First-principles data

Formula, Space group, Theory, Result
Sc2Ni2Pd, P4/mbm, r²SCAN, volume 15.6 Å3/atom
CuZn3, Pmmn, r²SCAN, volume 13.1 Å3/atom
Co2NbS3, P2_1/m, HSE06, calculated lowest direct bandgap 0.28 eV
Sr2CuAl2, Immm, r²SCAN, B0 37 GPa
LiAgGa2Te4, I-4, HSE06, calculated electronic band gap 1.98 eV
Sr6Pd2Zn, P-31m, r²SCAN, CIE 1976 lightness 85; CIELAB red-green coordinate a* -5; CIELAB yellow-blue coordinate b* 15; C* 16
SbAsO4, P2_1/m, r²SCAN+rVV10, elastic constant C44 19.2 GPa; elastic constant C55 23.3 GPa; elastic constant C66 8.3 GPa; elastic constant C15 7.4 GPa; elastic constant C25 4.0 GPa; elastic constant C35 0.8 GPa
Mg4Pt5Zn, P4/mmm, r²SCAN, imaginary part of the interband dielectric function at 0.5 eV 39; imaginary part of the interband dielectric function at 0.75 eV 16; imaginary part of the interband dielectric function at 1 eV 16; imaginary part of the interband dielectric function at 1.25 eV 20; imaginary part of the interband dielectric function at 1.5 eV 21; imaginary part of the interband dielectric function at 2 eV 15
VMoFe2, P4/mmm, r²SCAN, shear modulus μ 84.7 GPa; Young modulus 217 GPa; Poisson coefficient 0.28; calculated density 8.12 g/cm³; bulk modulus B 167 GPa; Ranganathan–Ostoja-Starzewski anisotropy index 0.11
K3Ac3US8, R-3m, r²SCAN+rVV10, 5f orbital population per U atom (occupied states) 2.9; centroid of the occupied U 5f PDOS (E_VBM = 0) -0.71 eV; 3p orbital population per S atom (occupied states) 4.7; centroid of the occupied S 3p PDOS (E_VBM = 0) -2.45 eV
Cs2CoPu3O12, R-3m, r²SCAN, size of the spin moment per cobalt atom with spin-orbit interaction included 2.40 Bohr magnetons; size of the spin moment per plutonium atom with spin-orbit interaction included 1.36 Bohr magnetons; total spin magnetization with SOC 6.77 μB per formula unit
BaLaPt10, Pmmm, r²SCAN, enthalpy of formation -0.70 eV per atom
Ti6AlSn, P-6m2, r²SCAN, unscreened free-carrier plasma energy ħω_p 2.40 eV; smallest principal Drude plasma energy ħω_p 2.08 eV; lowest bulk plasmon energy 16.96 eV; solar-weighted absorptance of an optically thick sample 42 %; VLT (10 nm film) 21 %; spectral extent of optical hyperbolicity 0.00 eV
ScCoPtSn, F-43m, HSE06, calculated electronic band gap 0.00 eV
ScHfAu6, C2/m, r²SCAN, CIE 1976 lightness 73; CIELAB red-green coordinate a* 5; CIELAB yellow-blue coordinate b* 6; C* 8
C2H8Cl2N4O2Zn, P-1, r²SCAN+rVV10, calculated electronic band gap 5.37 eV